| compound | system | method | remark | Bader charge of Hf (ground state) [e] | Bader charge of Hf (with the core hole, counting its charge) [e] |
|---|---|---|---|---|---|
| hydroxyl-covered m-HfO₂(1̄11) with terminal OH at 2.3/nm², bridging OH at 2.3/nm² and H₂O at 2.3/nm² | surface Hf atom (bonded to 6 O, and to 2 F of the adsorbate; 1.6 Å below the adsorbate-free surface's top heavy atom) beside reacted F2 (split into 2 × F (on Hf)), adsorbate coverage of 0.76 per nm² | r2SCAN on r2SCAN+rVV10 geometries | other products may be lower | 2.69 | 2.86 |